Crystal; Theory; Result
B for Si in plane 1 (site 2, with 1 Ti and 4 Si as neighbours) at a contact of amorphous Ti0.33Si0.67 on Si, sample 3; HSE06 with spin–orbit coupling; "segregation energy relative to the bulk -0.84 eV; electron barrier height shift -0.02 eV"
B for Si in plane 2 (site 1, with 1 Ge and 3 Si as neighbours) at a contact of amorphous Ti0.50(Si,Ge)0.50 on Si0.5Ge0.5, sample 13; r2SCAN (VASP, unrelaxed, k points: 2); "segregation energy relative to the bulk -0.1 eV; electron barrier height shift 0.250 eV"
As for Si in plane 3 (site 4, with 4 Si as neighbours) at a contact of amorphous Ti0.50Si0.50 on Si, sample 14; r2SCAN (our DFT code, on VASP's structure); "segregation energy relative to the bulk -0.82 eV; electron barrier height shift -0.07 eV"
carbon dopant replacing silicon at film site 12, next to 8 Ti and 1 Si atoms, in sample 18 of an amorphous Ti0.50Si0.50 contact to silicon; r2SCAN (our DFT code, on VASP's structure, k points: 3); "segregation energy relative to the bulk 0.09 eV; electron barrier height shift 0.052 eV"
As-doped a-Ti0.50(Si,Ge)0.50/Si0.5Ge0.5 contact sample 15 (dopant on Si site 1, plane 1, coordination: 3 Ge + 1 Si); r2SCAN (our DFT code, unrelaxed); "segregation energy relative to the bulk -0.82 eV; electron barrier height shift -0.540 eV"
In dopant occupying the Ge position at site 1, next to 5 Ti and 1 Ge, within amorphous Ti0.50(Si,Ge)0.50 in contact with Si0.5Ge0.5 (sample 13); HSE06 with spin–orbit coupling; "segregation energy relative to the bulk -1.10 eV; electron barrier height shift -0.037 eV"
Se substituting for Si in the film (site 8, 5 Ti and 3 Si neighbors) of the amorphous Ti0.50Si0.50/Si contact (wide sample 9); HSE06 with spin–orbit coupling; "segregation energy relative to the bulk -1.59 eV; electron barrier height shift 0.003 eV"
B for Si in plane 1 (site 1, with 3 Co and 2 Si as neighbours) at a contact of amorphous Co0.50Si0.50 on Si, sample 1; r2SCAN (our DFT code, on VASP's structure); "segregation energy relative to the bulk -0.14 eV; electron barrier height shift 0.01 eV"
substitutional As on Ge site 2 of plane 3, with 3 Ge and 1 Si nearest neighbors, in sample 3 of an amorphous Ni0.50(Si,Ge)0.50 contact to Si0.5Ge0.5; HSE06 with spin–orbit coupling; "segregation energy relative to the bulk -0.96 eV; electron barrier height shift -0.432 eV"
P-doped a-Ti0.33(Si,Ge)0.67/Si0.5Ge0.5 contact sample 2 (dopant on Si site 1, plane 1, coordination: 2 Ge + 2 Si); r2SCAN (VASP, relaxed); "segregation energy relative to the bulk -0.9 eV; electron barrier height shift -0.254 eV; added volume ΔV from the dopant -1.43 Å^3"
substitutional Sb on Ge site 3 of plane 5, with 3 Ge and 1 Si nearest neighbors, in sample 9 of an amorphous Ti0.50(Si,Ge)0.50 contact to Si0.5Ge0.5; HSE06 with spin–orbit coupling; "segregation energy relative to the bulk -0.28 eV; electron barrier height shift -0.960 eV"
boron dopant replacing silicon at site 1 of atomic plane 1 (coordinated by 4 Si) at the interface between silicon and amorphous Y0.33Si0.67, sample 4; r2SCAN (VASP, relaxed); "segregation energy relative to the bulk 0.03 eV; electron barrier height shift 0.296 eV; added volume ΔV from the dopant -14.4 Å^3"
Se-doped a-Ti0.50(Si,Ge)0.50/Si0.5Ge0.5 contact sample 11 (dopant on Si site 1, plane 1, coordination: 2 Ge + 2 Si); HSE06 with spin–orbit coupling; "segregation energy relative to the bulk -1.41 eV; electron barrier height shift -0.299 eV"
tin dopant replacing silicon at site 1 of atomic plane 3 (coordinated by 4 Si) at the interface between silicon and amorphous Ti0.50Si0.50, sample 17; r2SCAN (VASP, unrelaxed, k points: 4, spin orbit: False); "segregation energy relative to the bulk 0.24 eV; electron barrier height shift -0.01 eV"
Sn-doped a-Ti0.33(Si,Ge)0.67/Si0.5Ge0.5 contact sample 4 (dopant on Si site 2, plane 3, coordination: 1 Ge + 3 Si); r2SCAN (VASP, relaxed, force limit: 0.01, spin orbit: False); "segregation energy relative to the bulk -0.14 eV; electron barrier height shift 0.031 eV; added volume ΔV from the dopant 7.72 Å^3"
Al substituting for Ge in the amorphous Ti0.50(Si,Ge)0.50 contact film on Si0.5Ge0.5 (site 17 with 5 Ti, 1 Ge and 3 Si neighbors, wide sample 3); r2SCAN (our DFT code, on VASP's structure); "segregation energy relative to the bulk -0.48 eV; electron barrier height shift 0.011 eV"
silicon contacted by amorphous Ti0.50Si0.50 (wide sample 7) with S in place of Si at site 8 of plane 4 (4 neighboring Si atoms); r2SCAN (VASP, unrelaxed, k points: 3); "segregation energy relative to the bulk -0.44 eV; electron barrier height shift -0.520 eV"
phosphorus dopant replacing silicon at site 1 of atomic plane 3 (coordinated by 4 Si) at the interface between silicon and amorphous Ti0.33Si0.67, sample 4; r2SCAN (our DFT code, unrelaxed); "segregation energy relative to the bulk -0.55 eV; electron barrier height shift -0.780 eV"
indium dopant replacing silicon at film site 1, next to 4 Ti and 3 Si atoms, in sample 3 of an amorphous Ti0.50Si0.50 contact to silicon; HSE06 with spin–orbit coupling; "segregation energy relative to the bulk -0.95 eV; electron barrier height shift 0.071 eV"
Ga_Si defect with 2 Ti and 3 Si in its coordination shell at site 5 in plane 1 of the Si/a-Ti0.50Si0.50 junction (wide sample 9); HSE06 with spin–orbit coupling; "segregation energy relative to the bulk -1.48 eV; electron barrier height shift 0.042 eV"
substitutional C on Ge site 3 of plane 2, with 1 Ge and 3 Si nearest neighbors, in sample 1 of an amorphous Ti0.33(Si,Ge)0.67 contact to Si0.5Ge0.5; r2SCAN (our DFT code, unrelaxed); "segregation energy relative to the bulk 0.06 eV; electron barrier height shift 0.012 eV"
Ga for Si in plane 3 (site 1, with 2 Ge and 2 Si as neighbours) at a contact of amorphous Ti0.50(Si,Ge)0.50 on Si0.5Ge0.5, sample 3; r2SCAN (VASP, relaxed, k points: 4); "segregation energy relative to the bulk -0.38 eV; electron barrier height shift 0.235 eV; added volume ΔV from the dopant -2.86 Å^3"
Al_Si at the a-Ti0.50Si0.50/Si contact (sample 6, plane 1, site 3, neighbours: 4 Ti, 2 Si); HSE06 (VASP, unrelaxed); "segregation energy relative to the bulk -1.04 eV; electron barrier height shift 0.170 eV"
S_Si in the amorphous layer of the a-Ti0.50(Si,Ge)0.50/Si0.5Ge0.5 contact (wide sample 1, site 1, neighbors: 3 Ge + 1 Si); HSE06 with spin–orbit coupling; "segregation energy relative to the bulk -2.49 eV; electron barrier height shift -0.203 eV"